Calculated properties

Formula  System  Method  Remark  Result
amorphous Ga-Zn oxide (Ga:Zn = 2:1)  Ga atom (bonded to 4 O; 3.49 Å from the defect) at interstitial H (charge -1; as H on metal; nearest metals Ga at 1.6 Å, Ga at 2.0 Å, Ga at 2.5 Å, Ga at 3.1 Å and Zn at 3.4 Å)  LAK on r²SCAN geometries  such values missed their lab check; a learned potential made the glass; usually not the lowest form at this charge; the sign means little, as η is near 1  C_Q (e²qQ/h) of ⁷¹Ga 15.9 MHz
gallium zinc oxide (amorphous, 1 Ga per 1 Zn)  Ga atom (bonded to 4 O; 3.40 Å from the defect) at an O vacancy with one H 2.8 Å away (charge -1; as H on metal; the missing O was bonded to 2 Ga and 1 Zn; the metals nearest to the vacant site are Ga at 1.5 Å, Zn at 1.9 Å, Ga at 2.1 Å, Zn at 3.3 Å and Ga at 3.4 Å)  LAK on r²SCAN geometries  such values missed their lab check; a learned potential made the glass; metals trap two of the electrons  C_Q (e²qQ/h) of ⁷¹Ga -15.9 MHz
amorphous In-Ga oxide (In:Ga = 1:2)  Ga atom (with a share of the trapped electrons; neighbours O at 1.84, 1.89 and 2.00 Å; nearest metal Ga at 2.47 Å; 1.57 Å from the defect) at an O vacancy (charge 0; the missing O was bonded to 2 Ga; nearest metals Ga at 1.6 Å, Ga at 1.7 Å, Ga at 2.6 Å, In at 3.3 Å and In at 3.5 Å)  r2SCAN  such values missed their lab check; a learned potential made the glass  C_Q (e²qQ/h) of ⁷¹Ga 31.4 MHz; asymmetry parameter of the nuclear quadrupole interaction 0.54
indium gallium oxide (amorphous, 2 In per 1 Ga)  Ga atom (with a share of the trapped electrons; neighbours O at 1.90, 1.97 and 2.02 Å; nearest metal In at 3.17 Å; 1.74 Å from the defect) at an O vacancy (charge 0; the missing O was bonded to 1 In and 2 Ga; nearest metals Ga at 1.7 Å, Ga at 2.0 Å, In at 2.4 Å, In at 2.9 Å and Ga at 3.7 Å)  LAK on r²SCAN geometries  such values missed their lab check; a learned potential made the glass; it may ionize in a larger cell  C_Q (e²qQ/h) of ⁷¹Ga -18.0 MHz; asymmetry parameter of the nuclear quadrupole interaction 0.73